Calculated properties

a-SiO2 slab with a trimethylsilyloxy surface density of 2.1/nm² and a surface OH density of 2.1/nm², etch step (*O)3Si(OSi(CH3)3) + H2O(g) → (*O)2Si(OH)(OSi(CH3)3) + *OH (H2O breaking the Si-O back bond), Si site, reactant r(Si-O) = 1.59, 1.61, 1.65, 1.65 Å, rupture of the 1.65 Å bond, A_cell = 1.45 nm² / r2SCAN+rVV10 (remark: one patch of a glass that a learned potential made; one site of one small amorphous model) / interatomic distance between the newly bonded Si and O atoms in the product: 1.63 Å / interatomic distance between the newly bonded O and H atoms in the product: 0.97 Å
bare monoclinic HfO2(-111), reaction Si2Cl6 → SiCl3* + SiCl3* (dissociative adsorption; SiCl3 = trichlorosilyl), 1.31 nm² cell / r2SCAN+rVV10 / Si–O interatomic distance for the new bond in the product structure: 1.56 Å / Si-Hf distance in the product between the atoms that were meant to bond: 3.32 Å
(110)-oriented silicon in which every top surface atom carries one H atom, etch step (*Si)(*SiH)SiF2 + H2O2(g) → (*SiH)SiF2(OH) + *Si(OH) (H2O2 breaking the Si-Si back bond; once the site has reacted with 1 HF), 1.25 nm² slab model / r2SCAN+rVV10 / new silicon–oxygen bond length in the product, shorter of two: 1.65 Å / new Si–O bond length in the final state, longer of the two: 1.66 Å